Within r2SCAN+rVV10, a gain peak (mostly the O-H stretch of weakly hydrogen-bonded OH bonded to Si; the lower in wavenumber of 2 such) in the infrared difference spectrum (after less before, reacting groups only, field normal to the surface, 20 cm-1 line width) of the step O-SiMe3* + [AlMe2(OiPr)]2 → O-Al2Me3(OiPr)2* + SiMe4 (earlier: SiMe3(NMe2) binds at O-H and loses NMe2 as HNMe2) on low-cristobalite SiO2(101) (single-silanol coverage: 4.9 nm⁻²) (1.6 nm² per periodic cell) (remark: such values missed their lab check in r2SCAN+rVV10; the product may have lower forms) is found to have a vibrational frequency in the harmonic approximation of 3712 1/cm.